compound & symmetry & case & method & remark & result \\
\hline
anatase TiO$_{2}$ & - & fluorine dopant on an oxygen site neighboring a magnesium dopant on a titanium site & hybrid DFT (HSE06) & the host may rearrange around F_O–Mg_Ti(+1) & binding energy E$_{b}$ (energy cost of separating the pair) for $\mathrm{F_{O}}^{+1}$ + $\mathrm{Mg_{Ti}}^{0}$ ⇌ ($\mathrm{F_{O}}$-$\mathrm{Mg_{Ti}}$)$^{+1}$ 0.40 eV \\
diamond-cubic Ge & Fd$\bar{3}$m, cubic & substitutional silicon impurity neighboring a substitutional silicon impurity & hybrid DFT (HSE06) & - & binding energy E$_{b}$ (energy cost of separating the pair) for Fermi level at the valence band maximum 0.00 eV; binding energy E$_{b}$ (energy cost of separating the pair) for Fermi level in the middle of the gap 0.00 eV; binding energy E$_{b}$ (energy cost of separating the pair) for Fermi level at the conduction band minimum 0.00 eV; binding energy E$_{b}$ (energy cost of separating the pair) for neutral pair from neutral constituents 0.00 eV \\
fluorite CaF$_{2}$ & - & lanthanum dopant on a calcium site neighboring an yttrium dopant on a calcium site & hybrid DFT (HSE06) & the host may rearrange around La_Ca–Y_Ca(-1); the host may rearrange around Y_Ca(-1) & binding energy E$_{b}$ (energy cost of separating the pair) for $\mathrm{La_{Ca}}^{0}$ + $\mathrm{Y_{Ca}}^{-1}$ ⇌ ($\mathrm{La_{Ca}}$-$\mathrm{Y_{Ca}}$)$^{-1}$ 1.23 eV \\
m-ZrO$_{2}$ & - & fluorine dopant on an oxygen site neighboring a nitrogen dopant on an oxygen site & PBE0 & F_O–N_O(+6) may not be converged & binding energy E$_{b}$ (energy cost of separating the pair) for $\mathrm{F_{O}}^{+1}$ + $\mathrm{N_{O}}^{+5}$ ⇌ ($\mathrm{F_{O}}$-$\mathrm{N_{O}}$)$^{+6}$ -0.58 eV \\
alpha-Al$_{2}$O$_{3}$ & - & hydrogen in an interstitial position neighboring interstitial oxygen & hybrid DFT (HSE06) & - & binding energy E$_{b}$ (energy cost of separating the pair) for $\mathrm{H_{i}}^{+1}$ + $\mathrm{O_{i}}^{+1}$ ⇌ ($\mathrm{H_{i}}$-$\mathrm{O_{i}}$)$^{+2}$ -0.15 eV; binding energy E$_{b}$ (energy cost of separating the pair) for $\mathrm{H_{i}}^{+1}$ + $\mathrm{O_{i}}^{0}$ ⇌ ($\mathrm{H_{i}}$-$\mathrm{O_{i}}$)$^{+1}$ 0.38 eV; binding energy E$_{b}$ (energy cost of separating the pair) for $\mathrm{H_{i}}^{+1}$ + $\mathrm{O_{i}}^{-2}$ ⇌ ($\mathrm{H_{i}}$-$\mathrm{O_{i}}$)$^{-1}$ 1.84 eV \\
monoclinic HfO$_{2}$ & - & calcium dopant on a hafnium site neighboring lithium in an interstitial position & hybrid DFT (HSE06) & - & binding energy E$_{b}$ (energy cost of separating the pair) for $\mathrm{Ca_{Hf}}^{-2}$ + $\mathrm{Li_{i}}^{+1}$ ⇌ ($\mathrm{Ca_{Hf}}$-$\mathrm{Li_{i}}$)$^{-1}$ 0.77 eV \\
β-SiC & - & boron dopant on a carbon site neighboring hydrogen in an interstitial position & DFT (r2SCAN) & - & binding energy E$_{b}$ (energy cost of separating the pair) for $\mathrm{B_{C}}^{0}$ + $\mathrm{H_{i}}^{+1}$ ⇌ ($\mathrm{B_{C}}$-$\mathrm{H_{i}}$)$^{+1}$ 1.18 eV; binding energy E$_{b}$ (energy cost of separating the pair) for $\mathrm{B_{C}}^{-1}$ + $\mathrm{H_{i}}^{+1}$ ⇌ ($\mathrm{B_{C}}$-$\mathrm{H_{i}}$)$^{0}$ 1.71 eV \\
InGaZnO$_{4}$ & P2/m, monoclinic & tungsten dopant on an indium site neighboring a vacancy on the indium sublattice, an ordered alloy & PBE0 & - & binding energy E$_{b}$ (energy cost of separating the pair) for $\mathrm{W_{In}}^{+2}$ + $\mathrm{V_{In}}^{-3}$ ⇌ ($\mathrm{W_{In}}$-$\mathrm{V_{In}}$)$^{-1}$ 2.85 eV \\